First-principles data

Al4P3As [P-4m2], +0.75% biaxial strain in the (001) plane; GW (G₀W₀@PBEsol); theoretical band gap 2.10 eV
Hf₂GeTiO₈ [#111], in the unit cell of Hf₂ZrTiO₈; DFT-r2SCAN; theoretical band gap 2.77 eV
LiSbO₂ [#166]; DFT-PBE; theoretical band gap 0.56 eV
Hg3S2Se [P3m1]; B3LYP; theoretical band gap 0.00 eV
Na₇LiO₄ [#12]; AM05; theoretical band gap 1.39 eV
Rb₂MgCaF₆ [#225]; HSE06@PBE; theoretical band gap 8.92 eV
GeTiO₃ [#148]; DFT-HSE06; theoretical band gap 2.10 eV
SnGe [#156], (0001) in-plane biaxial strain of +1%; DFT-r2SCAN; theoretical band gap 0.00 eV
MgS (magnesium monosulfide) [#186]; HSE06@PBE; theoretical band gap 4.49 eV
Sc2InAl2N5 [R-3m]; LAK; theoretical band gap 2.01 eV
ReWNb₂Zr₂ [#12]; PBE+rVV10L; theoretical band gap 0.00 eV
K2TaNbO6 [P4/mmm]; DFT-PBE; theoretical band gap 1.58 eV [measured: KTa0.5Nb0.5O3 (alloy): band gap 3.6 eV]
Ba2CaMoO6 [Fm-3m]; DFT-PBEsol; theoretical band gap 2.01 eV
GaInSSe, two-dimensional crystal; HSEsol; theoretical band gap 2.13 eV
V₆Na₃N₁₁ [#100]; DFT-HSE06; theoretical band gap 1.60 eV
Zr₂Hf₃S₁₀ [#12], ε_[010] = +2%, uniaxial; GLLB-SC; theoretical band gap 1.75 eV